| compound | space group | case | functional | remark | result | lab value |
|---|---|---|---|---|---|---|
| orthorhombic Ag₃Sn | - | -0.75% uniaxial strain along [010] | HISS | doubtful | D(E) averaged from about 0.2 eV below to about 0.2 eV above E_F 0.205 states/eV per atom | - |
| AuIrS₂ | R3̄m, No. 166 | - | GGA-PBEsol | - | lowest ω_opt(Γ) (< 0 if imaginary) 78.48 cm-1; average electronic part of the relative permittivity 12.51; long-wavelength refractive index n_∞ averaged over polarisation directions 3.537 | - |
| Sc₂Se₃ (scandium(III) selenide) | R3̄, No. 148 | - | PET-OMAD-S (machine-learned potential) | - | cell volume per atom 23.8 Å³/atom | - |
| InSb₂ScTe₆ | R3m, No. 160 | - | optB88-vdW | - | D(E) averaged from about 0.2 eV below to about 0.2 eV above E_F 0.225 states/eV per atom | - |
| SrInFeF6 | P3m1 | on the lattice of BaInFeF6 | HSE | - | calculated bandgap 2.31 eV | - |
| Al₃InN₄ | P3m1, No. 156 | +3% uniaxial strain along [0001] | r²SCAN | - | elastic strain energy 10.69 meV per atom; σ_uniaxial (tensile > 0) 10.09 GPa | - |
| Ni₂Zn₃Zr | P6/mmm, No. 191 | - | HSE | - | D(E) averaged from about 0.2 eV below to about 0.2 eV above E_F 0.516 states/eV per atom | - |
| WZ aluminum arsenide | - | - | GGA-PBEsol | - | calculated bandgap 1.62 eV | AlAs (cubic, F-43m): band gap = 2.16 eV (indirect) |
| CsF₄TlZn | I4mm, No. 107 | +2% uniaxial strain along [001] | HSE | - | calculated smallest direct gap 5.667 eV | - |
| SrPtSb-type AsBaPt | - | - | HSE | - | calculated bandgap 0.00 eV | - |
| CaF₆Re | R3̄, No. 148 | -2% biaxial strain in the (11-20) plane | HSE | without LO-TO splitting | ω_max(Γ) 671 cm-1 | - |
| AlCo₂Ga | P4/mmm, No. 123 | - | revTPSS | - | D(E) averaged from about 0.2 eV below to about 0.2 eV above E_F 0.542 states/eV per atom; mean Fermi velocity ⟨v_F⟩ 2.403 10⁵ m/s | - |
| As₃B₂In₂Sb | Cm, No. 8 | - | DFT-LDA | - | D(E) averaged from about 0.4 eV below to about 0.4 eV above E_F 0.183 states/eV per atom | - |
| Cu₃K₃Sb₂ | R3̄m, No. 166 | - | DFT-LDA | - | calculated smallest direct gap 1.104 eV | - |
| IrLa₆O₁₂ | R3̄, No. 148 | - | LDA+SOC | - | largest local magnetic moment (spin contribution) 1.180 Bohr magnetons; largest magnitude of the atomic orbital moment μ_L 0.156 Bohr magnetons | - |
| Ac₂O₃ (actinium oxide) | P3̄m1, No. 164 | at 16 GPa | HSE | - | calculated bandgap 5.20 eV | - |
| 2H-molybdenum ditelluride | P6₃/mmc, No. 194 | -1% uniaxial strain along [0001] | r²SCAN+rVV10 | - | length of lattice vector a 3.545 Å; cell parameter along the c axis 14.03 Å; crystal density 7.637 g/cc; mean nearest-neighbour distance 2.720 Å; minimum distance from Te to its nearest neighbors 2.720 Å; distance from Te to its farthest first-shell neighbor 2.720 Å | unstrained MoTe2 (2H, P63/mmc): a = 3.519, c = 13.964 Å (slightly Te-deficient, MoTe2-x with x 0.01 to 0.1); unstrained MoTe2 (P63/mmc): density = 7.7 g/cm³ |
| CuAu-ordered AlGaN₂ | - | at 3 GPa | PET-OMat-S (machine-learned potential) | - | cell volume per atom 11.0 Å³/atom | - |
| Pt₂S₃Se₃Ti | P3m1, No. 156 | -1.5% biaxial strain in the (0001) plane | HISS | - | calculated smallest direct gap 1.272 eV | - |
| LuMgNO | P4/mmm, No. 123 | - | GGA-PBEsol | doubtful | average electronic part of the relative permittivity 8.482; long-wavelength refractive index n_∞ averaged over polarisation directions 2.913 | - |
| La₂LuO₆Sc | P2₁/c, No. 14 | - | HSE | - | calculated bandgap 6.12 eV | - |
| chalcopyrite BeGeN₂ | - | - | GGA-PBEsol | - | directionally averaged hole effective mass (harmonic mean) 0.544 m_0; Voigt–Reuss–Hill shear modulus 145.6 GPa; VRH Young's modulus 352.4 GPa; elastic modulus C11 319.5 GPa; elastic modulus C12 141.1 GPa | - |
| Pb4Ge3Sn | Cm | - | r²SCAN | - | heat of formation 0.28 eV per atom | - |
| GaSiV₄ | P4/mmm, No. 123 | - | r²SCAN | - | heat of formation -0.36 eV per atom | - |